## gaseous Rh(EtCp)(C2H4)2, name: (ethylcyclopentadienyl)bis(ethylene)rhodium
G0W0@ωB97X-D3(BJ)//ωB97X-D3(BJ) results
remark: not checked against measurements
binding energy of occupied level 13, counted from the highest, with levels of like energy grouped: 13.5 eV
binding energy of occupied level 14, counted from the highest, with levels of like energy grouped: 13.9 eV
binding energy of occupied level 15, counted from the highest, with levels of like energy grouped: 14.3 eV
binding energy of occupied level 16, counted from the highest, with levels of like energy grouped: 14.5 eV
binding energy of occupied level 17, counted from the highest, with levels of like energy grouped: 14.8 eV
binding energy of occupied level 18, counted from the highest, with levels of like energy grouped: 15.5 eV

## a rearranged form of bare C54-TiSi2(001), after adsorbing 30.6 F per nm², 1.57 nm² cell
r2SCAN+rVV10 results
remark: a rebuilt layer, which a real surface needn't reach; from a provisional projection
ICOHP before modification, averaged over the intact back bonds to the Si and Ti neighbors of surface Ti that goes on to bind 1 added F: -1.55 eV
average ICOHP per intact back bond to Si or Ti on the modified surface, for surface Ti coordinated by 1 added F: -1.49 eV

## clean (111) surface of rhodium, band of the Mo-F stretch of F bonded to Mo and Rh (the higher in wavenumber of 2 such; one mode per cell) at the reacting site after the step MoF6 → MoF5* + F*, simulation cell of 1.0 nm²
rev-vdW-DF2 results
remark: such values missed their lab check in r2SCAN+rVV10; the product may have lower forms
harmonic vibrational wavenumber ν̃: 534 cm-1

## galena (PbS) [Fm-3m, cubic], Si substitutional on S (Si_S)
r2SCAN+rVV10 with HSE06 band edges results
remark: such peaks were too low in GaN; this method missed its lab check on levels
free-to-bound emission peak (radiative electron capture, initial q = -1): 0.47 eV